Calculations on In4Y3Sr (space group P4/mmm, #123) with DFT-r2SCAN yield a DOS(E_F) of 0.51 per eV per atom.
Calculations on Sn2NdLi (space group Cmcm, #63) with DFT-r2SCAN yield a DOS(E_F) of 0.26 per eV per atom.
Calculations on Chevrel phase Mo6ErS8 with DFT-r2SCAN yield a DOS(E_F) of 0.37 per eV per atom.
Calculations on Sn2Pd9Mg (space group P4/mmm, #123) with DFT-r2SCAN yield a DOS(E_F) of 0.63 per eV per atom.
With DFT-r2SCAN, we obtain for Ni6CrMo (space group Fmmm, #69) a DOS(E_F) of 0.89 per eV per atom.
Calculations on Ni9WSb2 (space group P4/mmm, #123) with DFT-r2SCAN yield a DOS(E_F) of 0.84 per eV per atom.
Calculations on ZnPt2PdSc2 (space group Ibam, #72) with DFT-r2SCAN yield a DOS(E_F) of 0.46 per eV per atom.
With DFT-r2SCAN, we obtain for Zn5Cu3La2 (space group Ibam, #72) a DOS(E_F) of 0.51 per eV per atom.
Calculations on RuCoZr2 (space group P4/mmm, #123) with DFT-r2SCAN yield a DOS(E_F) of 0.49 per eV per atom.
With DFT-r2SCAN, we obtain for ordered Ga0.25Al0.75 (space group I4/mmm, #139) a DOS(E_F) of 0.37 per eV per atom.
Calculations on BiSn3Mg6 (space group Cmc2_1, #36) with DFT-r2SCAN yield a DOS(E_F) of 0.34 per eV per atom.
Calculations on CrPtZn2 (space group Fm-3m) with DFT-r2SCAN yield a DOS(E_F) of 0.22 per eV per atom.